lanthanum yttriate [P2/c, No. 13] by DFT (r2SCAN) => calculated band gap 4.39 eV